First-principles data

GGA-PBEsol run on NbW₆Mo₅(001) surface (Immm), slab thickness = 20.1 Å finished: theoretical band gap = 0.00 eV
r²SCAN run on Bi₂AsS(112̄0) surface (R3̄m), slab thickness = 8.0 Å finished: surface energy per unit area = 0.27 J m⁻²
HSE06 run on Nb₆RuAu (Pm3̄), substitutional Ag impurity at the Au site (AgAu), sublattice concentration 1/4 finished: average DOS within approximately ±0.4 eV of the Fermi level = 0.582 states/eV per atom
r²SCAN run on Hf₄CN(010) surface (Cmmm), slab thickness = 15.1 Å finished: WF = 3.47 eV
mBJ run on Na₃BiO₄ (I4/mmm) finished: median optical excitation energy = 5.958 eV
rev-vdW-DF2 run on ordered Hf₀.₅Zr₀.₅NbSi(100) surface (I4mm), slab thickness = 7.6 Å (remark: doubtful: it includes the strain energy of another functional's geometry) finished: surface energy per unit area = 2.61 J m⁻²
HSE06 run on RbAlSbH(112̄0) surface (R3m), slab thickness = 8.7 Å finished: IP = 4.04 eV
r2SCAN+rVV10 run on GeBiSbTe₄ (Pm), nanosheet, 1 ML finished: ΔH_f = -0.09 eV atom⁻¹
r²SCAN run on TaV2Rh3Ni6 (C2/m) finished: transverse wave speed c_T in a polycrystalline solid = 3.360 km s⁻¹, Debye temperature derived from elastic moduli = 485.3 K
AM05 run on Cr₃Ni₃C₂N₂ (Cm) (remark: doubtful: it includes the strain energy of another functional's geometry) finished: mixing enthalpy with respect to Cmcm Cr₃CN and Cmcm Ni₃CN = -30.30 meV/atom
r²SCAN run on Fe3Al2Ge (P63/mmc) finished: atomic volume = 13.0 Å³ per atom
r²SCAN run on Cs₂PtCl₂Br₂ (Pmm2), neutral Cl vacancy (VCl), 28 atoms per supercell finished: total magnetic moment per cell = 1 μ_B, highest spin magnetic moment among all atomic sites = 0.516 μ_B
PET-MAD-S 1.6 (machine-learned potential) run on In₆CN₂ (P1̄) finished: atomic volume = 17.3 Å³ per atom
HSE06 run on strontium hexafluorotitanate, (110)-cut slab, around 9 Å in thickness, indices relative to the ordered structure's axes, outermost F exchanged for H finished: theoretical band gap = 0.97 eV
HSE12 run on CsVI3 (P63/mmc), (10-10) surface, 20.7 Å film (remark: not the ground state) finished: highest spin magnetic moment among all atomic sites = 2.825 μ_B
MS0 run on PtCu₆(101̄1) surface (R3̄), slab thickness = 12.9 Å (remark: doubtful: it includes the strain energy of another functional's geometry) finished: surface energy per unit area = 1.77 J m⁻²
GGA-PBEsol run on zinc-blende CdSe (F-43m), (110) surface, 6.5 Å film finished: surface energy per unit area = 0.37 J m⁻²
optB88-vdW run on Ca₃Mg₄Ge₄ (C2/m), substitutional Sb impurity at the Ge site (SbGe) (6-fold site), sublattice concentration 1/12 (remark: doubtful: it includes the strain energy of another functional's geometry) finished: energy of substitution = 0.03 eV
mBEEF run on HfSn₃S₇Se (R3m), neutral S vacancy (VS) (site 2 of 3), 24-atom supercell, referenced to the pure elements (remark: doubtful: it includes the strain energy of another functional's geometry) finished: defect formation energy = 1.36 eV
r²SCAN run on Zn₂Mo₃O₈ (P6₃mc), substitutional As impurity at the O site (AsO) (next to 2 Mo and 1 Zn), sublattice concentration 1/16 (remark: doubtful: the reference from which the result counts may be unsound) finished: energy of substitution = 5.60 eV
GGA-PBEsol run on SrLaPt2P2 (P-3m1), (11-20) surface, 8.3 Å film finished: WF = 3.77 eV
HSE06 run on Ge5S2Se2Te (R3m) finished: lattice parameter a = 3.916 Å, unit-cell parameter c = 52.28 Å
HISS+SOC run on ordered Ga₀.₇₅Al₀.₂₅P₀.₂₅As₀.₇₅(112̄0) surface (P3m1), slab thickness = 4.0 Å finished: theoretical band gap = 2.80 eV
r²SCAN run on NbRhSi (Pnma), substitutional Pt impurity at the Rh site (PtRh), sublattice concentration 1/8 finished: lattice parameter a = 6.420 Å, cell length b = 3.750 Å, unit-cell parameter c = 7.322 Å, avg. dopant–NN distance (4 neighbors) = 2.448 Å, lattice volume change on a per-atom basis = 0.398 %
HSE06 run on CuFeI₄ (C2) finished: theoretical widest gap in the density of states around E_F = 1.819 eV, theoretical energy gap between occupied and unoccupied states = 1.819 eV, highest spin magnetic moment among all atomic sites = 3.775 μ_B
r2SCAN-L run on CoNi₄(100) surface (C2/m), slab thickness = 10.6 Å finished: magnetic moment = 0.90 μB/atom
r²SCAN run on Mn₃Fe₃Co₂Ni₂ (P4mm) finished: average DOS within approximately ±0.4 eV of the Fermi level = 0.896 states/eV per atom, spin polarization near the Fermi level = -16.06 %, highest spin magnetic moment among all atomic sites = 3.215 μ_B
HSE06 run on CdZn₂S₂Te(112̄0) surface (P3m1), slab thickness = 4.1 Å finished: IP = 6.39 eV
PET-OMat-S (machine-learned potential) run on MoPO4F (C2/c) (remark: doubtful: it relaxed to a cell whose proportions differ from the given one's by over 8%) finished: atomic volume = 14.0 Å³ per atom
GGA-PBEsol run on Y2ZnAl (P4/mmm), (110) surface, 5.0 Å film finished: surface energy per unit area = 1.23 J m⁻²
HISS run on CdBi₂PbO₆ (R3), substitutional H impurity at the O site (HO) (site 1 of 2), sublattice concentration 1/24 finished: total magnetic moment per cell = 1 μ_B, highest spin magnetic moment among all atomic sites = 0.210 μ_B
GGA-PBEsol run on Co₂PtNi₃(010) surface (Amm2), slab thickness = 5.1 Å finished: WF = 4.81 eV